## bond cleavage in HCOOH* to yield HCOO* and H* on Rh(211) with an acetylacetonate adlayer of 1.7 ligands nm⁻², 1.78 nm² cell, acac: acetylacetonate
RPBE//rev-vdW-DF2 results
activation barrier from the adsorbed reactant: 0.29 eV
reverse activation barrier from the separately adsorbed products: 1.16 eV

## N2H4* dissociation to NH2NH* and H* on the Ir(111) surface at a Cp precoverage of 1.9 nm⁻², cell cross-section 1.61 nm^2
r2SCAN+rVV10//rev-vdW-DF2 results
remark: the same calculation in rev-vdW-DF2 missed its lab check on clean surfaces' barriers; the layer has a lower arrangement that the search missed
activation barrier from the adsorbed reactant: 0.80 eV
reverse activation barrier from the separately adsorbed products: 1.15 eV

## CH3NCCH* → CH2NCCH* + H* step on the (101) face of Al/Cu-terminated θ-CuAl2
r2SCAN+rVV10//rev-vdW-DF2 results
remark: the same calculation in rev-vdW-DF2 missed its lab check
activation barrier from the adsorbed reactant: 1.31 eV

## Si3H8* → SiH3SiH2* + SiH3* on tetragonal MoSi2(112) (Si-terminated) with 4.0 N(CH3)2/nm² preadsorbed, cell cross-section 1.24 nm^2
r2SCAN+rVV10//rev-vdW-DF2 results
remark: the same calculation in rev-vdW-DF2 missed its lab check on clean surfaces' barriers; only an estimate, as no saddle converged
activation barrier from the adsorbed reactant: 1.68 eV
energy of the transition state relative to the gas-phase reactant: 1.21 eV
energy of the transition state less that on the clean surface, both relative to the gas: 1.24 eV

## the reaction Ru(acac)2(CO)2* → Ru(acac)(CO)2* + acac* on Ru(0001) precovered with 4.4 C2H5 per nm², 1.59 nm² cell, acac: acetylacetonate
rev-vdW-DF2 results
remark: this method missed its lab check on clean surfaces' barriers; the layer rearranges into a higher form than its reference, and a lower one may exist; the search may have missed a lower arrangement of the layer; a lower path may have been missed
activation barrier from the adsorbed reactant: 1.50 eV

## the reaction Si3H8* → SiH3SiHSiH3* + H* on Si-terminated NiSi2(111) precovered with 5.2 CH2CHCH2 per nm², 1.15 nm² cell
r2SCAN+rVV10//rev-vdW-DF2 results
remark: the same calculation in rev-vdW-DF2 missed its lab check on clean surfaces' barriers; the surface itself rearranges; the layer has a lower arrangement that the search missed; the layer rearranges into a lower form than its reference; the search may have missed a lower arrangement of the layer; the barrier may be too low, as DFT didn't follow the whole path
activation barrier from the adsorbed reactant: 1.28 eV
reverse activation barrier from the separately adsorbed products: 1.22 eV

## the reaction MoOCl3* → MoCl3* + O* on Mo(110) precovered with 10.7 Si per nm², 1.12 nm² cell
RPBE//rev-vdW-DF2 results
remark: the surface itself rearranges; only an estimate, as no saddle converged; the top lies below the separated reactants or products
activation barrier from the adsorbed reactant: -0.10 eV
energy of the transition state relative to the gas-phase reactant: -0.75 eV
energy of the transition state less that on the clean surface, both relative to the gas: 1.97 eV

## the reaction SiH3N(CH3)2* → SiH2N(CH3)2* + H* on Si-terminated C54-TiSi2(111) precovered with 8.8 CH3 per nm², 1.36 nm² cell
rev-vdW-DF2 results
remark: this method missed its lab check on clean surfaces' barriers; the surface itself rearranges; an adsorbed state may be short-lived; it may split as it lands; the barrier may be far too high, as the path may not begin at the reactant's lowest pose; the layer rearranges into a higher form than its reference, and a lower one may exist; may include a further rebuilding of the surface
activation barrier from the adsorbed reactant: 1.07 eV

## the reaction Ni(dmap)2* → Ni(CH3N(CH3)CHCH(CH3)O)(dmap)* + H* on Ni/Si-terminated NiSi(111) precovered with 7.8 Ni per nm², 1.54 nm² cell, dmap: 1-dimethylamino-2-propoxide
RPBE//rev-vdW-DF2 results
activation barrier from the adsorbed reactant: 1.86 eV
energy of the transition state relative to the gas-phase reactant: 0.93 eV

## RuH2(PF3)4(ads) → RuH2(PF3)3(ads) + PF3(ads) on RuAl(100) (Al termination, H precoverage 13.6 nm⁻²), cell cross-section 1.61 nm^2
optB88-vdW//rev-vdW-DF2 results
remark: the same calculation in rev-vdW-DF2 missed its lab check on clean surfaces' barriers; an adsorbed state may be short-lived; it may split as it lands; only an estimate, as no saddle converged
activation barrier from the adsorbed reactant: 0.56 eV

## reaction CoCp(CO)2* → Co(CO)2* + (Cp)* on Si-terminated CoSi2(111) precovered with 2.0 (Cp) per nm², cell cross-section 1.49 nm^2
RPBE//rev-vdW-DF2 results
remark: the layer rearranges into a higher form than its reference, and a lower one may exist; the search may have missed a lower arrangement of the layer; DFT didn't follow the whole path; the reactant is unbound in this method, so this means little
activation barrier from the adsorbed reactant: 1.13 eV

## the reaction AlH(iPr-amd)* → AlH* + iPr-amd* on Al-terminated NiAl(100), iPr-amd: N,N'-diisopropylacetamidinate
rev-vdW-DF2 results
remark: this method missed its lab check; the barrier may be too low, as DFT didn't follow the whole path
activation barrier from the adsorbed reactant: 0.83 eV

## the reaction Hf(cyclo[CCHCHCHCH])Cp(NH)Cl* → Hf(cyclo[CCHCHCHCH])CpCl* + NH* on Hf/N-terminated HfN(100)
r2SCAN+rVV10//rev-vdW-DF2 results
remark: the same calculation in rev-vdW-DF2 missed its lab check
activation barrier from the adsorbed reactant: 1.58 eV

## TiBr4* dissociation to TiBr3* + Br* on the (110) face of Al-terminated Al3Ti carrying 3.6 CH3CH(CH2)CH3 per nm², cell cross-section 1.4 nm^2
r2SCAN+rVV10//rev-vdW-DF2 results
remark: the same calculation in rev-vdW-DF2 missed its lab check on clean surfaces' barriers; the program warned about an electronic state; an adsorbed state may be short-lived; the layer rearranges into a higher form than its reference, and a lower one may exist
activation barrier from the adsorbed reactant: 0.70 eV

## CH2CCHC* → CH2C* + CHC* on Al-terminated Ni2Al3(10-11)
r2SCAN+rVV10//rev-vdW-DF2 results
remark: the same calculation in rev-vdW-DF2 missed its lab check
activation barrier from the adsorbed reactant: 1.66 eV